* Ba5GaMg4 (110) surface in P4/mmm, tetragonal, 8.8 Å film: GGA-PBEsol work function φ 2.6 eV
* CaPRu, (100)-cut slab, about 12 Å thick (on the ordered crystal's own axes): GGA-PBEsol work function φ 3.2 eV
* Al6Ta, (101)-cut slab, about 8 Å thick ({771} on the underlying cubic axes), with In for the outermost Al: GGA-PBEsol work function φ 4.3 eV
* In3Zr5 (110) surface in Fmmm, orthorhombic, 5.1 Å film: HSE work function φ 4.1 eV
* LaSeSrTe (11-20) surface in R3m, rhombohedral, 8.8 Å film: HSE work function φ 2.5 eV
* BaIrP in Cmce, (001) surface, 15.4 Å film: HSE work function φ 3.9 eV
* Nb2O8TiW (100) surface in Cmmm, orthorhombic, 10.2 Å film: r²SCAN+D3(BJ)-ATM work function φ 4.0 eV
* AuCuSn (110) surface in F-43m, cubic, 10.7 Å film: HSE work function φ 4.6 eV